Computed values

crystal & system & functional & remark & formation energy at the electrode's Fermi level (against hcp Mg and hcp Hf) [eV] \\
\hline
Mg on Hf's site in a stack of monoclinic HfO$_{2}$(010) between TiN(001) electrodes with 3.7 more O per nm² & distance to the outermost electrode plane 3.2 Å, interface 1, in HfO$_{2}$ (monoclinic), coordination 6 O, sheet density 9.4×10¹³ cm⁻² & LAK & one site in one model; not checked against measurements & 1.77 \\